Calculated properties

the first intermediate in the aqueous cleavage of the B-N bond of B(NH2)(OH)-NHB(NH2)2 (a cluster model of boron nitride) by water (helped by H3PO4), 3 further explicit waters, etchant at 1 mol/L, associative path; at this point: adduct; ωB97M-V/SMD//B3LYP-D4; Wiberg bond index of the B–N bond to the leaving group 0.83; central B atomic charge (IAO) 0.84 e; IAO charge on the leaving N -0.84 e